Y5Zr3N8 (R-3m, rhombohedral) by DFT-HSE06 -> density of states within about 0.4 eV of the Fermi level 0.181 states/eV per atom
LiNb4O6 (Pmmm, orthorhombic), neutral niobium vacancy defect (site 1 of 3), 33 atoms/cell by r2SCAN+SOC -> density of states within about 0.4 eV of the Fermi level 0.252 states/eV per atom
Mn5Si3-type Zr5Si3, lead substitutional on silicon, with 8.33% lead by DFT-HSE06 -> density of states within about 0.4 eV of the Fermi level 0.386 states/eV per atom
B2 VRu (Pm-3m) by DFT-PBEsol -> density of states within about 0.4 eV of the Fermi level 1.645 states/eV per atom
TaSn2 (P3212, trigonal), lead substitutional on tin, 1 in every 18 substituted by DFT-r2SCAN -> density of states within about 0.4 eV of the Fermi level 0.404 states/eV per atom
CaGa4 (I4/mmm, tetragonal), lanthanum substitutional on calcium, 1 in every 9 substituted by DFT-r2SCAN -> density of states within about 0.4 eV of the Fermi level 0.216 states/eV per atom
ScCuIn (P63/mmc, hexagonal), niobium substitutional on scandium, 1 in every 12 substituted by r2SCAN+SOC -> density of states within about 0.4 eV of the Fermi level 0.577 states/eV per atom
NiAs-type VS (P63/mmc, hexagonal) by DFT (LDA) -> density of states within about 0.4 eV of the Fermi level 0.791 states/eV per atom